Computed values

cubic aluminium niobate (No. 216) by r²SCAN-L → energy of formation -2.91 eV/atom
HfZrO4 (Pmn21) by TM → volume 10.0 Å³/atom
La3InS (Pm-3m) by HSE06 → volume 33.2 Å³/atom
orthorhombic Rb₂P₅N (No. 69) by r²SCAN+D3(BJ) → hole mass (harmonic mean over directions) 0.444 m_e, highest zone-centre vibration of the computed cell 1307 cm⁻¹
rhombohedral Zr₂BTe (No. 166) by PET-OMat-S (machine-learned potential) → lowest optical phonon at the zone centre (negative if imaginary) 119.3 cm⁻¹
rhombohedral ordered Hg₀.₂₅Zn₀.₇₅Se₀.₅Te₀.₅ (No. 160), +2% [11̄00] uniaxial strain by CAM-B3LYP+SOC → calculated band gap 2.43 eV
tetragonal intermetallic Ba₂SrSc (No. 99) by PBEsol → elastic constant C13 10.85 GPa, elastic constant C33 17.63 GPa, elastic constant C44 13.64 GPa, Drude plasma energy (mean over directions) 2.034 eV, Drude plasma energy (in the basal plane) 2.049 eV, Drude plasma energy (along c) 2.006 eV
tetragonal intermetallic NiRhAl₂ (No. 119) by HSE06 → elastic constant C44 57.76 GPa
copper(II) molybdate-III, -4.5% biaxial strain parallel to (010), zero out-of-plane strain by r2SCAN (remark: not the ground state; doubtful: two programs disagree under PBEsol) → longest distance from Mo to its first shell of neighbours 2.257 Å
orthorhombic Sc₃Sb₂Se (No. 71), -3.6% [100] uniaxial strain, lateral dimensions fixed by r2SCAN → density of states within about 0.2 eV of the Fermi level 0.347 states/eV per atom, energy relative to the unstrained cell 13.31 meV/atom, uniaxial stress, positive in tension -5.193 GPa
Li6PO5Cl (F-43m) by DSH → calculated band gap 9.44 eV
tetragonal lithium uranium oxide (Li₃UO₄) (No. 139), +1% [100] uniaxial strain by OFR2 → calculated band gap 0.67 eV
rhombohedral ordered In₀.₅Ga₀.₅P₀.₂₅As₀.₇₅ (No. 160) by PET-OMat-S (machine-learned potential) → volume 26.0 Å³/atom
monoclinic ordered SrCaMgSb₀.₅As₀.₅P (No. 8) by MACE-MPA-0 (machine-learned potential) → volume 26.7 Å³/atom
trigonal ordered In₀.₅Ga₀.₅S₀.₇₅Te₀.₂₅ (No. 156) by rVV10 (remark: without LO-TO splitting) → top optical phonon 280 cm-1
orthorhombic ordered Mg₀.₈Zn₀.₂O (No. 71), biaxially strained by -1% in the (010) plane by HSE06 → calculated smallest direct gap 5.561 eV
rhombohedral cesium rhodium fluoride (CsRhF₆) (No. 148) by PBEsol → energy of formation -1.90 eV/atom
tetragonal titanium rhodium germanide (TiRh₂Ge₂) (No. 139), biaxially strained by +2% in the (001) plane by r2SCAN → calculated band gap 0.00 eV
rhombohedral Cd₇Se₄Te₃ (No. 160) by MACE-MPA-0 (machine-learned potential) → volume 25.9 Å³/atom
orthorhombic Rb₂PdF₃Cl (No. 38) by mBEEF → volume 23.3 Å³/atom
rhombohedral K₃NbSeTe₃ (No. 160) by HSE06 → calculated smallest direct gap 1.725 eV
tetragonal potassium manganese selenide (KMnSe₂) (No. 119) by PBEsol → volume 25.3 Å³/atom
L21 Co₂FeSi by AM05 → volume 10.6 Å³/atom
hexagonal titanium arsenide (No. 194), +4.5% [112̄0] uniaxial strain, lateral dimensions fixed by r2SCAN → mean distance to the nearest neighbour 2.578 Å, shortest distance from Ti to its first shell of neighbours 2.552 Å, longest distance from Ti to its first shell of neighbours 2.689 Å